Computed values

When Ga1 Si1 Sr1 Zn2 (I4mm, tetragonal) ([100] axis strained uniaxially by +2.4%) is calculated with DFT-r2SCAN, the calculated bandgap is 0.0 eV. We ran DFT-r2SCAN on MgTiRhIn (F-43m) and found that its calculated bandgap is 0.6 eV.